DFT results

tetragonal V<sub>2</sub>O<sub>2</sub>Te [I4<sub>1</sub>md], at 5 GPa by GGA-PBEsol -> volumetric strain -11.12 %
rhombohedral Li<sub>8</sub>HfO<sub>6</sub> [R-3], at 12 GPa by GGA-PBEsol -> volumetric strain -9.178 %
tetragonal ordered CdSe<sub>0.2</sub>Te<sub>0.8</sub> [I4/mmm], at 4 GPa by r2SCAN meta-GGA -> volumetric strain -6.083 %
Cu2ZnSnO4 [P4mm], at 1.5 GPa by r2SCAN+D3(BJ) -> volumetric strain -4.750 %
rhombohedral RuCoSi<sub>4</sub> [R-3m], at 3 GPa by r2SCAN meta-GGA -> volumetric strain -1.524 %
Hf3Zr2N5 [R-3m], at 8 GPa by r2SCAN meta-GGA -> volumetric strain -2.708 %
rhombohedral ordered GaP<sub>0.2</sub>As<sub>0.4</sub>Sb<sub>0.4</sub> [R3m], at 4.5 GPa by GGA-PBE -> volumetric strain -6.702 %
BaSnO2S [P4/mmm], at 1.5 GPa by GGA-PBEsol -> volumetric strain -1.488 %
trigonal ordered Hf<sub>1.5</sub>Ti<sub>1.5</sub>C<sub>2</sub> [P3m1], at 4 GPa by r2SCAN meta-GGA -> volumetric strain -2.545 %
tetragonal ordered Hf<sub>0.25</sub>Zr<sub>0.5</sub>Ti<sub>0.25</sub>O<sub>2</sub> [P-42m], at 10 GPa by GGA-PBEsol -> volumetric strain -3.911 %
hexagonal Ni<sub>7</sub>AuIn<sub>4</sub> [P-6m2], at 12 GPa by GGA-PBEsol -> volumetric strain -6.429 %
rhombohedral GeSi<sub>2</sub>C<sub>2</sub> [R3m], at 1 GPa by rev-vdW-DF2 -> volumetric strain -0.994 %